r2SCAN meta-GGA predicts that Os3VTi2 (space group P-3m1) has a shear modulus of 143 GPa and a Young's modulus (Y) of 365 GPa. r2SCAN+U+rVV10 gives Mo4Ni3O15 (space group P-1) a shear modulus of 54 GPa and a Young's modulus (Y) of 141 GPa. r2SCAN meta-GGA gives Rh8Ni (space group I4/mmm) a shear modulus of 146 GPa and a Young's modulus (Y) of 372 GPa. r2SCAN meta-GGA predicts that Al7Si4As7 (space group P3m1) has a shear modulus of 48 GPa and a Young's modulus (Y) of 121 GPa. r2SCAN meta-GGA gives WFeGe (space group F-43m) a shear modulus of 119 GPa and a Young's modulus (Y) of 305 GPa. r2SCAN+rVV10 predicts that YBi3As4O16 (space group P-4) has a shear modulus of 55 GPa and a Young's modulus (Y) of 147 GPa. r2SCAN+rVV10 predicts that Sn3Na2O7 (space group P-1) has a shear modulus of 34 GPa and a Young's modulus (Y) of 89 GPa. r2SCAN meta-GGA gives Y3O2 (space group P-3m1) a shear modulus of 20 GPa and a Young's modulus (Y) of 54 GPa. r2SCAN+rVV10 gives Zn4CsAs3 (space group P4/mmm) a shear modulus of 26 GPa and a Young's modulus (Y) of 64 GPa. r2SCAN meta-GGA predicts that Hf2CrN4 (space group R3m) has a shear modulus of 100 GPa and a Young's modulus (Y) of 260 GPa. r2SCAN+U+rVV10 predicts that Cr4O5F2 (space group P-1) has a shear modulus of 92 GPa and a Young's modulus (Y) of 235 GPa. In the lab, Ca2SiO4 (phase not stated) shows a Young's modulus of 140 GPa. r2SCAN meta-GGA predicts that x-Ca2SiO4 has a shear modulus of 27 GPa and a Young's modulus (Y) of 73 GPa.